DFT results

Calculations on monoclinic BiIn2AsS6 (Cm) with r2SCAN+rVV10 yield an enthalpy of formation of -0.50 eV per atom.
With r²SCAN, we obtain for LaPd2Zn9 (I41/amd) an enthalpy of formation of -0.42 eV per atom.